Calculated properties

[r²SCAN molecular dynamics] bare cubic TaN(100), recoil ejection of N from the surface, 25° off-normal (outward) kick at a random open azimuth to the topmost N with 5 N-Ta bonds to the surface, 10.02 eV, one trajectory, 0.77 nm² cell, 0 K: ΔPE at 73.92 fs = 7.54 eV
[ωB97M-V/SMD//B3LYP-D4] Ga-As bond oxidation in an aqueous medium with Cl2 as the oxidizing agent (GaAs represented by a Ga(OH)2(H2O)-AsH2 cluster), 1 M etchant, +3 explicit H2O, multi-step oxidation (remark: this method missed its lab check; includes the metal's uptake of water; the metal may hold too few waters): ΔG of the reactant complex vs. separated reactants (25 °C) = 9.3 kJ/mol, Gibbs energy of the intermediate relative to the separated reactants (with the bond whole and no new group other than water on the metal after the oxidant has split, 25 °C) = -197.2 kJ/mol, relative Gibbs free energy of transition state 2 vs. separated reactants, Ga–Cl bond forming and Ga–As bond breaking, at 25 °C = -193.3 kJ/mol, Gibbs free energy of the product complex relative to the separated reactants at 25 °C = -302.2 kJ/mol
[r²SCAN+rVV10//rev-vdW-DF2] the reaction Si3H8* → SiH3SiH2* + SiH3* on Si-terminated Mo3Si(110) precovered with 8.9 Si per nm², 1.35 nm² cell (remark: the same calculation in rev-vdW-DF2 missed its lab check on clean surfaces' barriers): barrier height from the adsorbed reactant to the transition state = 0.71 eV, reverse activation barrier from the separately adsorbed products = 2.19 eV, apparent activation barrier, referenced to the gas-phase reactant = 0.17 eV
[r²SCAN+rVV10] NH2/NH-terminated β-Si3N4(10-10) (4.5 NH2/nm², 4.5 NH/nm²), etch step (*N)2Si(OH)2 + H2O(g) → (*N)Si(OH)3 + *NH (H2O breaking the Si-N back bond; once the site has reacted with 1 H2O), 1.32 nm² surface cell: length of the new silicon–oxygen bond in the reaction product = 1.62 Å, length of the new nitrogen–hydrogen bond in the reaction product = 1.02 Å